DD-r2SCAN gives a pair made of N incorporated on the O sublattice and N incorporated on the O sublattice in zircon (ZrSiO4) (lowest formation energy configuration for each q) (remark: the pair may not be bound; not checked against measurements) a relaxation volume (charge -2, Fermi level at the valence band top) of 7.5 Å³, a relaxation volume (charge -2, Fermi level at the conduction band bottom) of -1.1 Å³, a slope of the formation energy with tensile biaxial strain in the (001) plane (charge -2, Fermi level at the valence band top) of -100 meV/% and a slope of the formation energy with tensile strain under uniaxial stress along [100] (charge -2, Fermi level at the valence band top) of -47 meV/%. ωB97M-V/SMD//B3LYP-D4 with no outer waters gives aqueous [Co(C7H5O2)(H2O)5]⁺ (octahedral, quartet, ligand bound by 1 carboxyl O; ligand, in any protonation state: benzoate) an intrinsic atomic orbital charge on Co of 1.42 e, an intrinsic atomic orbital charge on the benzoate ligand of -0.77 e, a mean intrinsic atomic orbital charge per water ligand of 0.07 e, an intrinsic atomic orbital charge on the most positive H of 0.435 e and a spin population on Co of 2.80.